Calculations on a Nb monomer on Au(111) with r²SCAN+rVV10 yield a nearest-neighbour distance to Au at the saddle point for the most facile hop of 2.59 Å, a height h at the TS of the most favorable hop, above the top atom of the clean surface of 1.85 Å, a Bader charge in the transition state (TS) of the easiest hop of 1.07 e and a magnitude of the adatom's Hirshfeld spin moment at the transition state of the lowest-barrier hop of 2.48 μB.